| compound | space group | system | functional | result |
|---|---|---|---|---|
| orthorhombic BaSi2 | Pnma | W substituting for Si (site 2 of 3), 1 in 16 | r2SCAN meta-GGA | lattice constant a 8.916 angstrom; length of lattice vector b 6.847 angstrom; cell length c 11.59 angstrom; ⟨d⟩ from the doped site to its 3 NNs 2.617 angstrom; volumetric strain based on volume per atom -0.238 % |
| Na2ScCrSe4 | P2/m | - | r2SCAN meta-GGA | lattice constant a 6.634 angstrom; length of lattice vector b 3.845 angstrom; cell length c 7.211 angstrom |
| wurtz-kesterite ZnCu₂SiS₄ | - | Au replacing Zn (Au_{Zn}), 1 of 4 replaced | r2SCAN meta-GGA | lattice constant a 6.156 angstrom; length of lattice vector b 6.393 angstrom; cell length c 9.600 angstrom; ⟨d⟩ from the doped site to its 4 NNs 2.460 angstrom; volumetric strain based on volume per atom 0.949 % |
| Cr₂WNb | P4/mmm | - | r2SCAN meta-GGA | lattice constant a 4.310 angstrom; cell length c 3.043 angstrom |
| WTaS₃Se | - | P replacing S (P_{S}) (site 1 of 3) in a sheet, 1 of 18 replaced | r2SCAN meta-GGA | lattice constant a 3.305 angstrom; length of lattice vector b 5.739 angstrom; thickness t measured between outermost atomic centres 3.262 angstrom; ⟨d⟩ from the doped site to its 3 NNs 2.417 angstrom; per-atom area change ΔA/A0 0.278 % |
| In₇PAsSb₅ | P1 | Se replacing Sb (Se_{Sb}) (site 4 of 5), 1 of 10 replaced | r2SCAN meta-GGA | lattice constant a 4.538 angstrom; length of lattice vector b 7.833 angstrom; cell length c 13.51 angstrom; ⟨d⟩ from the doped site to its 4 NNs 2.794 angstrom; volumetric strain based on volume per atom -0.227 % |
| AgPt | P4/nmm | - | r2SCAN meta-GGA | lattice constant a 2.788 angstrom; cell length c 8.301 angstrom; mass density 15.59 g/cc; nearest-neighbor distance averaged over all atoms 2.788 angstrom; minimum interatomic distance 2.788 angstrom |
| CdSn5Te6 | C2/m | - | r2SCAN meta-GGA | lattice constant a 7.748 angstrom; length of lattice vector b 13.41 angstrom; cell length c 7.747 angstrom |
| GaRh₃CaGe | P-6m2 | - | r2SCAN meta-GGA | lattice constant a 5.660 angstrom; cell length c 3.698 angstrom |
| Ag₃Na₂KP₂ | R-3m | Ni replacing Ag (Ni_{Ag}), 1 of 12 replaced | r2SCAN meta-GGA | lattice constant a 5.639 angstrom; cell length c 19.86 angstrom; ⟨d⟩ from the doped site to its 2 NNs 2.216 angstrom; volumetric strain based on volume per atom -1.617 % |
| Al₂MgBa | C2/m | - | r2SCAN meta-GGA | lattice constant a 8.152 angstrom; length of lattice vector b 4.709 angstrom; cell length c 6.783 angstrom; mass density 3.001 g/cc; nearest-neighbor distance averaged over all atoms 3.012 angstrom; average distance from Mg to its 6 nearest neighbors 2.799 angstrom |
| WSrO₄ | C2/c | Sn replacing W (Sn_{W}), 1 of 4 replaced | r2SCAN meta-GGA | lattice constant a 7.876 angstrom; length of lattice vector b 11.72 angstrom; cell length c 5.617 angstrom; ⟨d⟩ from the doped site to its 4 NNs 1.989 angstrom; volumetric strain based on volume per atom -0.219 % |